Computed values

cubic lead(II) titanate (No. 221) / GGA-PBEsol / crystal density 8.354 g/cm3 / average nearest-neighbor distance 2.122 Å / lattice parameter along the a axis 3.920 Å / avg. NN distance at the Pb site (12 neighbors) 2.772 Å; vs experiment: a = 3.961 Å (cubic perovskite); PbTiO3 (P4mm): density = 7.9 g/cm³ (single crystal)
W3TiSi8 (Immm) / GGA-PBEsol / crystal density 8.471 g/cm3 / average nearest-neighbor distance 2.602 Å / lattice parameter along the a axis 4.528 Å / b-axis length 7.881 Å / c 9.053 Å / avg. NN distance at the Ti site (10 neighbors) 2.606 Å
AlVO4 (P-421m) / GGA-PBEsol / crystal density 4.100 g/cm3 / average nearest-neighbor distance 1.804 Å / lattice parameter along the a axis 4.526 Å / c 5.612 Å / avg. NN distance at the Al site (4 neighbors) 1.806 Å
Li3P (P6/mmm) / GGA-PBE / crystal density 1.092 g/cm3 / average nearest-neighbor distance 2.451 Å / lattice parameter along the a axis 4.374 Å / c 4.751 Å / avg. NN distance at the P site (8 neighbors) 2.488 Å; vs experiment: Li3P (hexagonal, P63/mmc): density = 1.43 g/cm³
zinc tin diarsenide (No. 160) / GGA-PBE / crystal density 5.291 g/cm3 / average nearest-neighbor distance 2.539 Å / lattice parameter along the a axis 4.204 Å / c 20.54 Å / d_min(Sn–any atom) 2.607 Å; vs experiment: ZnSnAs2 (chalcopyrite, I-42d): density = 5.53 g/cm³ (pycnometric)
KYTi2O6 (No. 123) / r2SCAN meta-GGA / crystal density 4.589 g/cm3 / average nearest-neighbor distance 2.081 Å / lattice parameter along the a axis 3.872 Å / c 7.718 Å / avg. NN distance at the Ti site (6 neighbors) 1.944 Å
body-centered cubic elemental tantalum / DFT-LDA / crystal density 17.37 g/cm3 / average nearest-neighbor distance 2.822 Å / lattice parameter along the a axis 3.258 Å / avg. NN distance at the Ta site (8 neighbors) 2.822 Å; vs experiment: density = 16600 kg/m³, or 16.6 g/cm³ (at STP), a = 3.303 Å (293 K, X-ray diffraction)
Ag5Cu2Sn5 (No. 156) / rev-vdW-DF2 / crystal density 8.560 g/cm3 / average nearest-neighbor distance 2.869 Å / lattice parameter along the a axis 3.174 Å / c 28.02 Å / mean distance between the Sn site and its first-shell neighbors 3.149 Å
cubic barium metatitanate (No. 221), uniaxial [001] strain of +3% / GGA-PBEsol / crystal density 6.041 g/cm3 / average nearest-neighbor distance 2.155 Å / d_min(Ba–first shell) 2.795 Å / distance from barium to the furthest atom in its first coordination sphere 2.848 Å / strain averaged over the two transverse directions -0.723 %; vs experiment: unstrained BaTiO3 (cubic, Pm-3m): density = 6.02 g/cm³
AlGaZnO4 (No. 160) / GGA-PBE / crystal density 5.021 g/cm3 / average nearest-neighbor distance 1.946 Å / lattice parameter along the a axis 3.156 Å / c 26.01 Å / avg. NN distance at the Al site (6 neighbors) 2.039 Å
B2 NiAl (Pm-3m) / GGA-PBEsol / crystal density 6.062 g/cm3 / average nearest-neighbor distance 2.479 Å / lattice parameter along the a axis 2.863 Å / avg. NN distance at the Ni site (12 neighbors) 2.607 Å; vs experiment: density = 5.86 g/cm³, a = 2.887 Å (B2 (CsCl type), stoichiometric)
La2Zr2O7 (Fd-3m), -3% uniaxial strain along [110] / GGA-PBEsol / crystal density 6.223 g/cm3 / average nearest-neighbor distance 2.144 Å / d_min(O–first shell) 2.064 Å / distance from oxygen to the furthest atom in its first coordination sphere 2.328 Å / strain averaged over the two transverse directions 0.848 %; vs experiment: unstrained La2Zr2O7 (pyrochlore, Fd-3m): density = 6 g/cm³ (theoretical density from XRD lattice parameter, X-ray diffraction)